DFT results

Compound & Space group & Functional & Effective hole mass parallel to the ab plane [m_0] & m$_h$* along c [m_0] \\
\hline
Zn$_2$MgF$_6$ & P4$_2$/mnm & r2SCAN & 3.0 & 4.7 \\